{"compound": "amorphous oxide of In and Ga in the atomic ratio 1:1", "system": "In atom (neighbours O at 2.05, 2.06, 2.08, 2.22 and 2.23 Å; nearest metal In at 3.29 Å; 2.56 Å from the defect) at interstitial H (charge +1; as a hydroxyl; nearest metals Ga at 2.4 Å, In at 2.6 Å, In at 2.6 Å, In at 2.7 Å and In at 2.9 Å)", "method": "HSE06 ΔSCF on r2SCAN geometries", "remark": "not checked against measurements; a learned potential made the glass; without the cell's charged background, about 0.2 eV higher per unit of positive charge", "core-level In 3d binding-energy shift (relative to its element's mean in the defect-free film) [eV]": 0.18}
{"compound": "amorphous mixed oxide of indium, gallium and zinc in the atomic proportions 10:1:1", "system": "In atom (with a share of the trapped electrons; neighbours O at 2.09, 2.16, 2.33 and 2.50 Å; nearest metal In at 2.88 Å; 5.89 Å from the defect) at interstitial H (charge -1; as a hydroxyl; nearest metals In at 2.4 Å, In at 2.7 Å, In at 2.8 Å, Ga at 2.9 Å and In at 3.4 Å)", "method": "HSE06 ΔSCF on r2SCAN geometries", "remark": "not checked against measurements; a learned potential made the glass; the structure isn't a minimum in HSE06; it may ionize in a larger cell; metals trap two of the electrons, and in HSE06 such forms are almost never as stable as charge +1; includes a lasting rearrangement of the glass; without the cell's charged background, about 0.2 eV higher per unit of positive charge", "core-level In 3d binding-energy shift (relative to its element's mean in the defect-free film) [eV]": -0.54}